Within DFT-PBEsol, rhombohedral Hf6NO (#148) is found to have a lowest optical phonon at the zone centre (negative if imaginary) of 90.16 cm⁻¹.

Within SevenNet-0 (machine-learned potential), tetragonal Al5CoRh4 (#123) is found to have a lowest optical phonon at the zone centre (negative if imaginary) of 58.60 cm⁻¹.